First-principles data

Formula, Symmetry, System, Functional, Remark, Result
Ta₂V₃CN₄, Amm2, -, revPBE, -, density of states N(E) averaged over approximately E_F ± 0.2 eV 0.405 states/eV per atom
ordered BaZr₀.₅Ti₀.₅O₃, P4/mmm, -, PBE, -, calculated E_g (direct) 2.005 eV
GeSb₂Te₄, -, "two-dimensional crystal, +2% biaxial strain in its plane", PBE, doubtful, electron affinity 4.55 eV
Co₂GeWO₇, Cm, -, PET-OMat-S (machine-learned potential), -, lowest optical-branch frequency at the BZ center (negative for an imaginary mode) 16.26 1/cm